Calculations on FeIn<sub>5</sub>Ni<sub>4</sub> [#123] with GGA-PBEsol (remark: doubtful) yield a near-E<sub>F</sub> spin polarization of -37.79 %.